## Fe2Co7Ni (P3m1), +1.5% biaxial strain in the (0001) plane
PBE results
a-axis lattice constant: 2.529 Å
c: 20.30 Å
ρ: 8.608 g/cm^3
mean nearest-neighbour (NN) spacing: 2.474 Å
shortest Ni nearest-neighbour distance: 2.489 Å
maximum distance from Ni to its first-shell neighbors: 2.529 Å

## ScGa2AlO6 (R3), -2.25% biaxial strain in the (0001) plane, other dimensions held
MS2 results
electron effective mass: 0.39 m0

## Ce2SnSiO8 (I-4m2), +2% biaxial strain in the (110) plane, other dimensions held
SevenNet-0 (machine-learned potential) results
energy relative to the unstrained structure: 11.34 meV per atom
⟨σ∥⟩ (tension positive): 6.178 GPa

## LiCdBi (F-43m)
vdW-DF-cx results
remark: doubtful: the differences between the cells may be largely numerical noise or rounding
Voigt–Reuss–Hill shear modulus: 12.66 GPa
Young's modulus (Voigt–Reuss–Hill average): 34.01 GPa
elastic constant C11: 47.97 GPa
elastic constant C12: 30.29 GPa
elastic constant C44: 16.10 GPa

## PdPtGeSi (Pm), +1% biaxial strain in the (001) plane
PBE results
volume per atom: 16.3 Å3/atom

## TaVO5 (P2/m), at 15 GPa
LDA results
electron effective mass: 0.83 m0

## KLaZrTiO6 (I-4), +3% biaxial strain in the (001) plane, other dimensions held
HSE03 results
calculated lowest direct band-gap energy E_dir: 3.560 eV

## W3Ag (P2/m)
PBEsol results
near-Fermi-level density of states (DOS, window half-width ≈ 0.2 eV): 0.655 states/eV per atom